AcNa3Sb2Se6 (C2/m, monoclinic) by r²SCAN+rVV10 → energy separation between the two highest valence bands 0.11 eV
La2CuFeO6 (R-3) by r²SCAN+U → per-atom electron population of the occupied Fe(3d) states 5.6, occupied Fe 3d band center relative to the valence band maximum -5.85 eV, per-atom electron population of the occupied O(2p) states 4.9, occupied O 2p band center relative to the valence band maximum -2.85 eV